Computed values

r2SCAN meta-GGA gives Po2SO3 in Pn-3m, #224 (remark: doubtful: the cell and its end members may not have kept one structure) an energy of mixing from PoO2 and PoS2 in the Fm-3m structure of 396.0 meV/atom.
rSCAN gives Po2S3O in Pn-3m, #224 (remark: doubtful: it includes the strain energy of another functional's geometry) an energy of mixing from PoO2 and PoS2 in the Fm-3m structure of 258.4 meV/atom.